{"formula": "monoclinic ordered Mg0.4Cd0.6S0.2Te0.8", "sg": "#8", "xc": "DFT-PBEsol", "remark": "doubtful", "direction-averaged hole mass mh (harmonic mean) [m_e]": 0.278}